{"formula": "ScAgTe2", "sg": "P-3m1", "case": "Se substituting for Te, 25% Se", "xc": "LDA", "calculated highest occupied to lowest unoccupied eigenvalue gap [eV]": 0.119}
{"formula": "stannite ZnCu2GeS4", "case": "Co_Ge, 1 of 4 replaced", "xc": "r²SCAN0", "calculated highest occupied to lowest unoccupied eigenvalue gap [eV]": 0.000, "maximum site-projected spin moment [μB]": 2.490}